First-principles data

- 4H-SiC (No. 186), Be_Si-Mg_Si pair, 4H polytype, charge -1, spin 1/2, on the hexagonal site of Si and the hexagonal site of Si, about C1 symmetry, nucleus: Si with 4 C at 1.84 to 1.91 Å, 1.87 Å from the atom with the most spin: HSE06 (remark: may be spin-contaminated; the isotropic part lacks core polarization) Fermi-contact hyperfine coupling a for silicon-29 32.1 MHz, ²⁹Si dipolar hyperfine coupling T (A∥ = a_iso + 2T) -2.18 MHz